We ran r²SCAN on B2Co5Si in I4/mcm and found that its B0 is 246 GPa.